r2SCAN+rVV10 run on a-Si₃N₄ (NH₂ areal density = 4.3 nm⁻², NH areal density = 4.3 nm⁻²), etch step (*N)SiF3 + HF(g) + H2O(g) → *NH + H2O(g) + SiF4(g) (HF breaking the last Si-N back bond, with H2O as the proton's relay; once the site has reacted with 2 HF), Si site, reactant r(Si-F) = 1.57, 1.58, 1.59 Å and r(Si-N) = 1.68 Å, rupture of the 1.68 Å bond, A_cell = 1.16 nm² (remark: its edge-sharing tetrahedra may be unusually reactive; one patch of a glass that a learned potential made; one site of one small amorphous model; the reference surface relaxed to a lower form; the surface is metastable, as it has a lower form) finished: bond length d_N–H in the product for the bond formed in the reaction = 1.03 angstrom